DFT results

formula; space group; case; functional; remark; substitution energy [eV]
CuIrCa2N; P4/mmm; point defect Ru(Ir), 1 in 6; HSE06; -; 0.53
ordered Hf0.5Ti0.5Ge2; C2/m; point defect Zr(Ti), 1 in 6; PBEsol; -; -0.28
hexagonal-diamond Ge; -; point defect Br(Ge), 1 in 48; HSE06; doubtful: it includes the strain energy of another functional's geometry; 3.00
Zn5HgSe3Te3; P3m1; point defect S(Se) (site 2 of 3), 1 in 12; PET-MAD-S 1.6 (machine-learned potential); -; -0.05
InCuLa; P31m; point defect Pb(In), 1 in 9; BEEF-vdW; -; 0.18
Sn4Ir3RhCa2; C222; point defect Pb(Sn) (site 2 of 3), 1 in 12; LDA; doubtful: it includes the strain energy of another functional's geometry; 1.12
Cu6YGe2; P4/mmm; point defect Pb(Ge), 1 in 8; r²SCAN; -; 1.63
NiMnSrAs2; I-4m2; point defect Fe(Mn), 1 in 5; r²SCAN; -; 0.60
wurtzite MgTe; P63mc; point defect Y(Mg), 1 in 24; r²SCAN+D3(BJ); -; 0.82
SnZr3N; Cmcm; point defect Ti(Sn), 1 in 6; PBEsol; -; 1.81
Al2CuIr; Cmme; point defect Cd(Ir), 1 in 8; r²SCAN; doubtful: two programs disagree under PBEsol; 4.88
In2CuAuTe4; I-42m; point defect Pb(Au), 1 in 5; r²SCAN; doubtful; 0.38
MnNa2GeO4; Pc; point defect Fe(Mn), 1 in 4; r²SCAN; -; 1.52
EuAg5; P6/mmm; La substituting for Eu, 1 in 6; PET-OMat-S (machine-learned potential); -; 0.11
Ga4In3ScN8; Pm; point defect C(N) (site 8 of 8), 1 in 16; LDA; doubtful: it includes the strain energy of another functional's geometry; 4.03
Mg2C; Fm-3m; point defect Mn(Mg), 1 in 32; HSE06; doubtful: it includes the strain energy of another functional's geometry; 0.28
La2NTe; Cccm; point defect Se(Te), 1 in 8; LDA; doubtful: it includes the strain energy of another functional's geometry; -0.27
Ba2PdZn4Ge3; C222; Ga substituting for Zn (site 3 of 3), 1 in 12; PBEsol; -; -0.28
rock-salt ZrC; Fm-3m; S substituting for C, 1 in 16; TM; doubtful: it includes the strain energy of another functional's geometry; -1.37
CsCu3O2; P-3m1; Ni substituting for Cu, 1 in 18; HSE06; -; -0.28
alpha-AlTi3C2; -; point defect Ni(Al), 1 in 8; r²SCAN+rVV10; -; 1.63
Ti2HfCN2; P-3m1; S substituting for N (site 3 of 3), 1 in 16; HSE06; -; 3.24
InP; -; point defect Be(In), 1 in 16; r²SCAN; doubtful; 0.93
Bi2Rh3S2; I213; point defect Br(S), 1 in 8; PET-OMAD-S (machine-learned potential); -; 0.78
BaH2O7Cl2; C2/c; Se substituting for Cl, 1 in 4; r²SCAN+D4; -; -1.64
AlIn2ScN4; Amm2; point defect Cd(Sc), 1 in 4; r²SCAN+D3(BJ); -; 6.12
GaAgSc2; P4/mmm; point defect Zn(Ga), 1 in 8; r²SCAN; -; 0.52
TaWSSe3; P3m1; Ga substituting for W (next to 6 Se), 1 in 6; r²SCAN; doubtful: it includes the strain energy of another functional's geometry; 3.49
W2NCl8; P-1; point defect C(N), 1 in 4; BEEF-vdW; doubtful: it includes the strain energy of another functional's geometry; 1.80
chalcopyrite ZnSnAs2; I-42d; Mg substituting for Zn, 1 in 8; PBEsol; -; -0.39
BiSnAu3In4; P3m1; point defect Pb(In) (site 2 of 4), 1 in 16; HSE06; -; 0.35
Al7P2AsSb4; R3m; Si substituting for Sb (site 1 of 4), 1 in 16; PET-OMat-S (machine-learned potential); -; 0.74